Simulation summary

## FeVAs₂ (Pbcn)
r²SCAN results
formation energy: -0.36 eV/atom